{"compound": "Zn5MgO6", "space_group": "C2", "method": "HSE06", "signed distance to the hull of all other phases (positive above) [meV per atom]": 26}